First-principles data

compound & symmetry & case & functional & remark & surface energy σ [J/m^2] \\
\hline
HfTi₂O₆(110) surface & Pbcn, #60 & - & r²SCAN & - & 1.24 \\
Co₆Ni₉Ga(0001) surface & R3̄m, #166 & - & r²SCAN & - & 2.01 \\
Fe₂PdPt(101) surface & P4/mmm, #123 & - & r²SCAN & - & 2.09 \\
ordered Mg₀.₅Zn₀.₅Br₂(110) surface & Cmcm, #63 & - & r²SCAN & - & 0.08 \\
LiAl(CN2)2 & I-42d & (110) surface & r²SCAN & - & 0.74 \\
ordered In₀.₂Al₀.₈As(011) surface & C222₁, #20 & - & r2SCAN+rVV10 & - & 0.91 \\
Ba₄BiNSe(101) surface & I4mm, #107 & - & r²SCAN & may be polar & 0.46 \\
Y₂Cu₃Zn₈Al₆(0001) surface & R3̄m, #166 & - & PBEsol & - & 1.20 \\
Zr2Ru6B & Fm-3m & (100) surface & PBEsol & - & 2.81 \\
Ca₂MgTe₃(011̄5) surface & R3̄m, #166 & - & r2SCAN+rVV10 & - & 0.53 \\
ScBC(0001) surface & P6₃/mmc, #194 & - & r²SCAN & - & 2.35 \\
Sr2AlRhO6 & Cm & (111) surface & r²SCAN & - & 1.21 \\
Pt₂SiS₂(110) surface & Pbcn, #60 & - & r²SCAN & - & 0.66 \\
BeGeN₂(100) surface & P4̄m2, #115 & - & r2SCAN+rVV10 & - & 2.84 \\
PoSe₃(130) surface & Cmcm, #63 & - & r2SCAN+rVV10 & - & 0.29 \\
Au₄WO₅(100) surface & I4̄, #82 & - & r2SCAN+U & - & 0.57 \\
Mg₂AlB₄O(011̄8) surface & R3̄m, #166 & - & r²SCAN & - & 2.23 \\
half-Heusler LiAlSi(331) surface & - & - & r²SCAN & may be polar & 0.96 \\
Mg₃NiO₄(100) surface & Pm3̄m, #221 & - & r2SCAN+U & - & 1.12 \\
K₃VO₄(310) surface & Pnma, #62 & - & r2SCAN+rVV10 & - & 0.50 \\
Zn₄Be₃Ge₃O₁₃(111) surface & P4̄3n, #218 & - & r²SCAN & may be polar & 1.21 \\
BiInSe2 & P4/mmm & (102) surface & r2SCAN+rVV10 & - & 0.24 \\
LiAgGe₂Cl₆(211) surface & Pa3̄, #205 & - & r²SCAN & - & 0.16 \\
Li3Ni7TiO11 & P1 & (010) surface & r²SCAN & may be polar & 1.42 \\